Calculated properties

amorphous oxide of In and Ga in the atomic ratio 3:1, Ga atom (neighbours O at 1.81, 1.87 and 1.87 Å; H at 1.56 Å; nearest metal Ga at 3.04 Å; 1.56 Å from the defect) at an O vacancy holding one H (charge -1; as H on metal; the missing O was bonded to 2 In and 2 Ga; nearest metals Ga at 1.8 Å, In at 2.3 Å, In at 2.6 Å, Ga at 3.4 Å and Ga at 3.5 Å) by r2SCAN ΔSCF (remark: not checked against measurements; a learned potential made the glass; the structure isn't a minimum in HSE06; it may ionize in a larger cell; metals trap two of the electrons, and in HSE06 such forms are almost never as stable as charge +1; includes a lasting rearrangement of the glass; without the cell's charged background, about 0.2 eV higher per unit of positive charge) -> Ga 2p core-level shift (CLS) from the mean Ga binding energy in the pristine film -0.15 eV